| Crystal | Symmetry | System | Functional | Remark | Result |
|---|---|---|---|---|---|
| α-cristobalite SiO2(101) with 4.9 single silanols per nm² | - | gain peak (mostly the antisymmetric Si-O stretch of O bonded to two Si) in the infrared difference spectrum (after less before, reacting groups only, field normal to the surface, 20 cm-1 line width) of the step O-H* + Si(nPr)(OMe)3 → O-Si(OMe)3* + C3H8, 1.6 nm² cell | r2SCAN+rVV10 | not checked against measurements; the product may have lower forms | per-cell gain in infrared absorption intensity, given as that of one equally tall line 240 km/mol |
| gas-phase abstraction Si(CH3)3(N(CH3)2) + O → Si(CH2)(CH3)2(N(CH3)2) + OH | - | - | r2SCAN-D4//ωB97X-D3(BJ) | - | enthalpy of reaction at 298 K -31.6 kJ mol⁻¹ |
| amorphous SiO2 on amorphous InGaZnO4 | - | Si atom (bonded to 4 O at 1.58 to 1.63 Å; 3.0 Å from the defect's centre; 2.9 Å into the amorphous SiO2 from the interface) at an O vacancy with added F (charge +1; 5.7 Å into the amorphous SiO2 from the interface) in a stack | PBEsol ΔSCF on HSE06 geometries | atoms' shifts narrowly missed their lab check; one small model of the interface; the frozen core made Si's shifts 12% too large in test molecules | change in the same atom's Si 2p binding energy on introducing the defect 0.21 eV; contribution of initial-state effects to the silicon 2p XPS shift compared with the same atom without the defect 0.24 eV; Si 2p ΔBE, final-state part (with defect minus without, same atom) -0.03 eV |
| aqueous cleavage of the Si-O bond of SiH(CH3)2-OSiH3 (a cluster model of a silylated oxide or low-k film) by HF | - | 3 additional explicit water molecules, 1 M etchant, associative mechanism | ωB97M-V/SMD//B3LYP-D4 | this method missed its lab check; in ωB97M-V/SMD it lies below a neighboring minimum, so is no barrier from that side | first transition-state Gibbs energy referenced to infinitely separated reactants (silicon–fluorine bond formation and 2 hydrogen transfers, 25 °C) 80.3 kJ mol⁻¹ |
| the aqueous oxidation of the Si-Si bond of Si(SiH3)(OH)2-SiH3 (a cluster model of silicon) by HOCl | - | 3 further explicit waters, etchant at 1 mol/L, one-step oxidation | ωB97M-V/SMD//B3LYP-D4 | this method missed its lab check; the change with temperature is unreliable; only the oxidant's O transfer was searched, and its Cl transfer may be much faster | maximum Gibbs energy rise from the reactants or any minimum to a later transition state at 80 °C 85.3 kJ mol⁻¹; log10 of the reaction rate per bond in 1/s from the Eyring equation at 80 °C with 1 M etchant 0.2 |
| an extra Sn atom in amorphous Si4O5N2 | - | Fermi level at mid-gap | HSE06 on r2SCAN geometries | not checked against measurements; a learned potential made the glass; no lower charge was tried | preferred charge state 0.00 e |
| bilayer of α-In2Se3-type In2S3 (fourfold side up) on α-In2Se3-type In2S3 (fourfold side down) sliding from AbBcA BaCcB to AbBcA CbAaC stacking | - | under -4% biaxial strain, stacking listed bottom to top, anions in uppercase | DFT-LDA | not checked against measurements; a layer's own planes slip at some shifts, so it may keep its form only by symmetry | in-plane lattice constant held at that of the equally strained single layer 3.672 Å; change in electrostatic potential difference across the slab (vacuum above minus vacuum below) -34.3 mV; switchable 2D polarization (half the absolute change in out-of-plane dipole moment per unit area) 0.152 pC/m; maximum shear stress along the interlayer sliding path 320 MPa |
| the reaction Rh(cod)(Cp)* + H* → Rh(cod)* + CpH* on Rh(211) precovered with 11.2 H per nm² | - | 1.78 nm² cell, cod: 1,5-cyclooctadiene | r2SCAN+rVV10//rev-vdW-DF2 | the same calculation in rev-vdW-DF2 missed its lab check on clean surfaces' barriers; an adsorbate's ring lies on the surface, and has nearly left its metal; the barrier may be too high, as the path starts above the reactants' lowest state; the barrier may be too low, as DFT didn't follow the whole path; DFT didn't follow the whole path; the slab's lower magnetic state isn't used | barrier height from the separately adsorbed reactants 1.45 eV |
| non-crystalline Zr2Al2O7 | - | reaction Al-O + H2 → Al-H + H-O of one molecule with one Al-O bond, at one 1.81 Å bond selected for low product energy, attacked Al coordinated by 5 O, leaving O by 2 Al and 1 Zr, its other bonds at 104° and 136° to the breaking bond | rev-vdW-DF2 on r2SCAN+rVV10 geometries | not checked against measurements; a learned potential made the glass; the search is unsure in glasses with a metal | energy of the pre-reaction complex relative to the gas-phase molecule and the bare glass 1.02 eV |
| L1₂ Al3Sc Σ11 (113)[1-10] symmetric tilt grain boundary with Ru replacing Sc | - | GB solute coverage = 0.9 atoms nm⁻² | LAK + Landauer transport | the same calculation in r2SCAN missed its lab check on pure metals' clean boundaries; may not be converged | segregation-induced change in GB specific resistance -0.010 fΩ m²; RA product 1.76 fΩ m²; ⟨R⟩, average electron reflection probability 50.1 %; Landauer G/A 0.2846 ×10¹⁵ S/m² |
| fluorinated α-Al2O3(0001) with 10.2 F/nm² | - | reaction Al* + 3 F* + Hacnac(g) → Al vacancy + AlF2(acnac)(g) + HF(g) (acnac = 4-iminopent-2-en-2-olate) at a top Al atom (originally bonded to 3 F and 3 O), rebuilt surface structure, A_cell = 1.37 nm² | RPBE//r2SCAN+rVV10 | r2SCAN+rVV10 missed its lab check on which materials etch; the surface has many rebuilt forms, and lower ones may exist | energy of the overall reaction per atom removed 1.99 eV |
| zincblende ZnS | - | Cl–Ag defect pair (Cl_S–Ag_Zn), charge 0, atom: S with 3 Zn at 2.28 to 2.30 Å and 1 Ag at 2.44 Å, 2.4 Å from the defect | PBEsol ΔSCF on r2SCAN geometries | such values missed their lab check, which had only other elements | S 2p core-level shift (CLS) referenced to the ideal bulk crystal -0.37 eV |
| Si(100)-(2×1), with one F on each dimer atom | - | C atom (bonded to 3 H and N; one of 10 alike) of intact adsorbed Ta(NMe2)5, coverage 0.85 per nm² | r2SCAN ΔSCF on r2SCAN+rVV10 geometries | not checked against measurements; at best metastable, as a reacted form is lower | carbon 1s core-level binding-energy shift relative to C bonded to 3 H and N in gaseous Ta[N(CH3)2]5 0.33 eV; initial-state part of the C 1s shift (relative to C bonded to 3 H and N in gaseous Ta(NMe2)5) 1.85 eV; final-state (screening) part of the C 1s shift (relative to C bonded to 3 H and N in gaseous Ta(NMe2)5) -1.52 eV |
| a-GaZnO (Ga:Zn = 2:1) | - | Ga atom (with a share of the trapped electrons; neighbours O at 1.91, 1.92 and 1.94 Å; nearest metal Ga at 2.51 Å; 1.6 Å from the defect) at an O vacancy (charge 0; the missing O was bonded to 2 Ga and 1 Zn; nearest metals Ga at 1.5 Å, Ga at 1.6 Å, Zn at 3.3 Å, Ga at 3.3 Å and Ga at 3.5 Å) | r²SCAN | a learned potential made the glass | number of s electrons gained within the atom's sphere on introducing the defect 0.11 |
| amorphous Si3N4 with 4.3 NH2 and 4.3 NH per nm² | - | band of the symmetric N-H stretch of weakly hydrogen-bonded NH2 bonded to Si (one mode per cell) at the reacting site before the step N-H* + HfCl4 → N-HfCl3* + HCl, 1.2 nm² cell | GGA-PBEsol | such values missed their lab check in r2SCAN+rVV10; one small patch, and a learned potential made the glass | harmonic vibrational wavenumber ν̃ 3313 cm-1 |
| second transition state in the aqueous cleavage of the Si-Si bond of SiF3-Si(SiH3)(GeH3)2 (a cluster model of SiGe) by HF | - | 3 further explicit waters, etchant at 1 mol/L, associative path; at this point: Si-Si breaks | B3LYP-D4/C-PCM | - | distance between the central Si and the leaving Si 3.289 Å; magnitude of the unstable-mode frequency 68 cm-1 |
| zincblende CdS | F-43m, no. 216 | substitutional Ba impurity at the Cd site (Ba_Cd) | HSE | a charge may not be stable | highest thermodynamically stable charge state 2 e; minimum stable charge q_min 0.00 e |
| a parallel bilayer of WSi2N4 sliding from AbBcBbA BcCaCcB to AbBcBbA CaAbAaC stacking | - | at -2% biaxial strain, sites lettered from the bottom, anions in capitals | optB86b-vdW | not checked against measurements | in-plane lattice constant held at that of the equally strained single layer 2.850 Å; change in electrostatic potential difference across the slab (vacuum above minus vacuum below) -222.7 mV; switchable 2D polarization (half the absolute change in out-of-plane dipole moment per unit area) 0.986 pC/m; maximum shear stress along the interlayer sliding path 432 MPa; 2D elastic stiffness c11 (single layer) 629.1 N/m; 2D elastic stiffness c12 (single layer) 195.0 N/m |
| amorphous Ga2O3 (a-Ga2O3) | - | O atom (bonded to 3 Ga; 2.72 Å from the defect) at an O vacancy (charge 0; the missing O was bonded to 3 Ga; nearest metals Ga at 1.4 Å, Ga at 1.6 Å, Ga at 2.3 Å, Ga at 3.1 Å and Ga at 3.6 Å) | r²SCAN | not checked against measurements; a learned potential made the glass; with the core hole its sign may differ | initial-state O 1s core-level binding energy shift relative to the O average in the defect-free film 0.35 eV; initial-state chemical shift of the O 1s XPS binding energy from the same atom's defect-free value -0.12 eV |
| zero-bias junction of FE Hf0.5Zr0.5O2(001) (Pca2_1) with Ti-terminated TiN(111) on both sides | - | 8 cation planes thick, ordered alloy, rock-salt TiN strained to fit the film, single domain, polarization counted from cubic fluorite, with Si in place of all the outermost cations at its top interface, polarized toward the top interface | TASK on r2SCAN+rVV10 geometries | the same calculation in HSE06 missed its lab check; an interface reacted | electron Schottky barrier height with polarization pointing away from the interface 1.06 eV; electron Schottky barrier height with polarization pointing toward the interface 0.55 eV; Φp (P pointing away from the interface) 4.26 eV; φBp at the interface where P points from the film into the electrode 4.76 eV |
| the reaction MoI4* → MoI3* + I* on Si-terminated tetragonal MoSi2(112) precovered with 4.0 N(CH3)2 per nm² | - | 1.24 nm² cell | RPBE//rev-vdW-DF2 | it may split as it lands; the saddle has no imaginary mode on a rigid slab; the layer rearranges into a higher form than its reference, and a lower one may exist; the reactant is unbound in this method, so this means little | ETS − EIS, with the adsorbed reactant as initial state 1.60 eV |
| wurtzite GaN | - | substitutional Os impurity at the Ga site (Os_Ga), charge 0, spin 1/2, about Cs symmetry, nucleus: Ga with 4 N at 1.95 to 1.96 Å, 3.21 Å from the atom with the most spin | DD-PBE0 on HSE06 geometries | the isotropic part lacks core polarization | Fermi contact term for ⁶⁹Ga 77.5 MHz; axial hyperfine coupling constant b of ⁶⁹Ga (with A∥ = a + 2b) 2.74 MHz |
| gaseous CoCp(OH2) | - | name: aqua(cyclopentadienyl)cobalt | G0W0@ωB97X-D3(BJ)//ωB97X-D3(BJ) | not checked against measurements | negative of the energy of occupied level 13 relative to vacuum, counted from the highest, degenerate levels grouped 14.8 eV; negative of the energy of occupied level 14 relative to vacuum, counted from the highest, degenerate levels grouped 16.7 eV; negative of the energy of occupied level 15 relative to vacuum, counted from the highest, degenerate levels grouped 16.9 eV; negative of the energy of occupied level 16 relative to vacuum, counted from the highest, degenerate levels grouped 17.1 eV; negative of the energy of occupied level 17 relative to vacuum, counted from the highest, degenerate levels grouped 20.6 eV; negative of the energy of occupied level 18 relative to vacuum, counted from the highest, degenerate levels grouped 21.6 eV |
| monoclinic ZrO2 | - | substitutional Se impurity at the O site (Se_O), charge +3, spin 1/2, on the O site with 3 Zr at a mean 2.09 Å, about C1 symmetry, nucleus: O with 1 Se at 2.04 Å and 3 Zr at 2.15 to 2.35 Å, 2.04 Å from the atom with the most spin | r2SCAN on HSE06 geometries | this charge is never the stable one; in a test radical the isotropic part was over 25% off the all-electron value | ¹⁷O isotropic hyperfine coupling constant -28.7 MHz; ¹⁷O anisotropic HFCC A_aniso (A∥ = A_iso + 2A_aniso) -18.1 MHz |